{"formula": "Li2Mg5S6", "sg": "P42/nmc, #137", "xc": "DD-r²SCANH", "calculated band gap [eV]": 5.43}
{"formula": "fcc Al (110)/cubic K2PtCl6 (110)", "xc": "r²SCAN+rVV10", "closest atomic contact across the interface [Å]": 2.20, "interface dipole potential [eV]": -1.21}
{"formula": "InAs (001)–TiGe2 interface", "xc": "r2SCAN", "interfacial energy σ [J/m²]": 0.885}
{"formula": "trigonal ZrSe2 (0001)/trigonal HfSe2 (0001) junction", "xc": "r²SCAN+rVV10 with HSE06 band edges", "VBO (film relative to the substrate) [eV]": 0.00211, "CBO (film relative to the substrate) [eV]": -0.151}
{"formula": "YScO3", "sg": "R-3", "xc": "r2SCAN", "bulk modulus B [GPa]": 165}
{"formula": "Fm-3m CoSi2(110) on P63/mmc NiSb(10-10)", "xc": "r²SCAN+rVV10", "work of separation [J/m²]": 1.84, "closest atomic contact across the interface [Å]": 2.51, "work function difference (film minus the substrate) [eV]": 0.293}
{"formula": "In0.4375Ga0.5625As0.1875P0.8125/AlP on GaAs(001)", "xc": "HSE06+SOC", "CBO (second layer relative to the first layer) [eV]": -0.390, "VBO (first layer relative to the second layer) [eV]": 0.536, "calculated band gap Eg of the first layer [eV]": 1.74, "calculated band gap Eg of the second layer [eV]": 1.89}
{"formula": "tetragonal MnPd (001)/orthorhombic CaZrO3 (010)", "xc": "r²SCAN+rVV10", "closest atomic contact across the interface [Å]": 2.00, "interface dipole potential [eV]": 1.72}
{"formula": "Nb2SiS", "sg": "Pmm2", "xc": "r2SCAN", "shear modulus μ [GPa]": 97, "elastic modulus [GPa]": 246}
{"formula": "hexagonal MoS2 (0001)/rhombohedral ZnSnF6 (01-12) junction", "xc": "r²SCAN+rVV10 with HSE06 band edges", "VBO (film relative to the substrate) [eV]": 5.95, "CBO (film relative to the substrate) [eV]": 1.07}
{"formula": "IrTe2 contact to ML GeSe", "xc": "r²SCAN+rVV10", "unrelaxed interfacial cleavage energy [J/m²]": 0.397, "interfacial spacing [Å]": 3.25, "WF of the contact [eV]": 5.07, "vacuum level (VL) shift due to the added sheet [eV]": -0.203}
{"formula": "Ga0.875In0.125N/Al0.625In0.375N heterostructure (substrate: Ga0.875In0.125N(0001))", "xc": "HSE06+SOC", "CBO (second layer relative to the first layer) [eV]": 0.0207, "calculated band gap Eg of the first layer [eV]": 2.69, "calculated band gap Eg of the second layer [eV]": 2.84}
{"formula": "P42/nmc ZrO2(100) on P42/mnm TiO2(110)", "xc": "r²SCAN+rVV10 with HSE06 band edges", "VBO (film relative to the substrate) [eV]": -0.568, "CBO (film relative to the substrate) [eV]": 1.75}
{"formula": "Cm InGa3N4(010) [wurtzite (11-20)] on Fd-3m Si(110), fit 2", "xc": "r²SCAN+rVV10", "work of separation [J/m²]": 2.49, "closest atomic contact across the interface [Å]": 1.76, "interface dipole potential [eV]": -0.899}
{"formula": "TiTa2C", "sg": "P4/nmm, #129", "xc": "PBEsol", "formation energy from the elements [eV/atom]": -0.40}
{"formula": "P-6m2 MoP(10-11) on P42/mnm TiO2(100)", "xc": "r²SCAN+rVV10", "remark": "this method failed a lab check: work of separation", "work of separation [J/m²]": 1.28}